Simulation summary

At the RPBE on rescaled r2SCAN geometries level, a freestanding (010) thin film (t = 0.2 nm) of orthorhombic Ru$_{2}$Si (space group No. 62) (1-atomic-layer slab, [100] transport direction, 300 K) (remark: not checked against measurements) shows a Sharvin conductance per unit width with E$_{F}$ shifted by -0.2 eV of 4.26 G₀/nm, a Sharvin conductance per unit width with E$_{F}$ shifted by -0.1 eV of 4.26 G₀/nm, a Sharvin conductance per unit width with E$_{F}$ shifted by +0.1 eV of 2.64 G₀/nm and a Sharvin conductance per unit width with E$_{F}$ shifted by +0.2 eV of 2.88 G₀/nm. At the ωB97M-V/SMD//B3LYP-D4 with no outer waters level, [Ce(H$_{2}$PO$_{4}$)$_{3}$(H$_{2}$O)$_{6}$] (solvent: water) (tricapped trigonal prismatic, doublet, ligand bound by 3 phosphoryl O, protonated at phosphoryl O ×6; ligand, in any protonation state: phosphate) shows an intrinsic atomic orbital partial charge on cerium of 1.40 e, an average IAO charge per H$_{2}$PO$_{4}$ ligand of -0.75 e, an IAO group charge averaged over the water ligands of 0.14 e, an IAO charge on the most positive H of 0.436 e and a spin population on Ce of 1.01. At the detailed balance with unit sticking on rev-vdW-DF2 level, Al(CH2CHCH2)(C2H5)2 adsorbed on Al-terminated NiAl(100) (remark: this method missed its lab check on binding energies; some starts fell apart, so it may be short-lived) shows a lg(k$_{des}$/s⁻¹) at T = 200 °C of -9.9, a lg(k$_{des}$/s⁻¹) at T = 300 °C of -4.7 and a lg(k$_{des}$/s⁻¹) at T = 400 °C of -1.1. According to HISS, substitutional Mn on the Ti site in antiferrodistortive strontium titanate (overall spin moment 3 μB when the defect charge is 0, 4 μB when it is -1) (remark: depends on the cell's size; may include a distortion of the host itself; such values missed their lab check) has a PL FWHM (0 K, hole capture, initial charge -1) of 0.59 eV. At the HSE06-D3(BJ)//r2SCAN+rVV10 level, the reaction Zr(OCH3)3* + F* + CH3OH(g) → Zr(OCH3)4* + HF(g) at a top Zr atom (originally bonded to 6 F; already out on the surface, 6.4 Å from its lattice site) on fluorinated ($\bar{1}$11) facet of m-ZrO$_{2}$ carrying 18.0 F per square nanometre (after surface restructuring, in a cell of 1.33 nm²) (remark: not checked against measurements; includes a rearrangement of the surface; the surface has many rebuilt forms, and lower ones may exist; the surface is metastable, as it has a lower form) shows a ligand-uptake reaction energy of 0.01 eV. At the HSE level, a missing O atom neighboring substitutional Al on the Ga site in β-gallium oxide (space group No. 12) (O site with 3 Ga neighbours at a mean 1.91 Å and Ga site with 6 O neighbours at a mean 2.00 Å, magnetic moment 0 μ_B at q = +2 and 1 μ_B at q = +1, metastable configuration at q = +2) (remark: one charge is never the lowest (negative U); the pair isn't bound at some charges) shows a mass-weighted structural difference ΔQ = (Σ m$_{i}$ ΔR_i²)^½ between charge states +2 and +1 of 9.05 amu^½ Å and a largest shift in atomic position between the relaxed +2 and +1 charge states of 1.02 Å. According to r2SCAN+rVV10//rev-vdW-DF2, the reaction CHCCHCHCO* → CHCHCCH* + CO* on Ir(100) (remark: the same calculation in rev-vdW-DF2 missed its lab check) has a forward barrier E$_{a}$,fwd, referenced to the adsorbed reactant of 0.30 eV. At the PBEsol ΔSCF on r2SCAN+rVV10 geometries level, a surface Hf atom (bonded to 4 O and 2 F, and to F of the adsorbate; 0.9 Å below the adsorbate-free surface's top heavy atom) beside intact adsorbed SiF4 on fluorinated m-HfO$_{2}$(001) with 7.6 bridging F/nm² (surface coverage 0.95 nm⁻²) (remark: its lab check passed, but had no case like this; one of several forms of this termination; the surface is metastable, as it has a lower form; at best metastable, as a reacted form is lower; less sure for a transition metal in a compound) shows a hafnium 4f7/2 core-electron binding energy shift (ΔCEBE) from the same level in the substrate of 0.39 eV. According to r2SCAN with semicore states, a Zn atom (bonded to 4 O at 1.91 to 2.03 Å) in non-crystalline Ga-Zn oxide of metal composition Ga:Zn = 1:5 (defect-free, melt-quenched sample 7) (remark: such values missed their lab check; a learned potential made the glass) has a ⁶⁷Zn quadrupolar coupling constant C_Q of -18.0 MHz. At the PBE0-D3(BJ)//ωB97X-D3(BJ) level, the gas-phase dissociation MgCpCl → MgCl + Cp (remark: not checked against measurements) shows a ΔE$_{diss}$(0 K) of 3.47 eV. At the optB88-vdW on rev-vdW-DF2 geometries level, an ordered monolayer of C6H6O (R-OH → RO* + ½ H2, R = phenyl) on bare RuAl(110) surface (molecular coverage 3.99 nm⁻², 2 per periodic cell) (remark: not checked against measurements; r2SCAN+rVV10's magnetism here may be an artefact; noisy by about 0.05 eV) shows a bare-surface work function Φ$_{0}$ of 4.92 eV. According to r2SCAN+rVV10, the band of the Hf-Cl stretch of Cl bonded to Hf (one mode per cell) at the reacting site after the step HfCl4 → HfCl3* + Cl* on (2×1)-O on W(110), 0.5 ML, threefold hollow adsorption (in-plane cell area of 1.1 nm²) (remark: such values missed their lab check in r2SCAN+rVV10; the product may have lower forms) has a harmonic frequency of 379 cm^-1.